Crystal  Space group  System  Functional  Surface energy [J/m^2]
InAl3As4  I-42m, tetragonal  (110) surface plane  r2SCAN+rVV10  0.90